Computed values

With PBE0-D3(BJ)//ωB97X-D3(BJ), we obtain for the gas-phase oxidative addition Ir(MeCp) + NH3 → IrH(MeCp)(NH2) (remark: the same calculation in ωB97M-V missed its lab check on transition metals' reaction enthalpies; strong spin-orbit coupling is left out) a reaction enthalpy at 298 K of -297.1 kJ/mol.